Simulation summary

tetragonal Ba2 Nb1 O12 Pb2 Zr3 (I4mm, tetragonal) | MACE-MPA-0 (machine-learned potential) (remark: doubtful: the cell and its end members may not have kept one structure) | excess enthalpy over a mechanical mixture of P4/mmm BaPbNb<sub>2</sub>O<sub>6</sub> and P4/mmm BaPbZr<sub>2</sub>O<sub>6</sub>: -16.31 meV per atom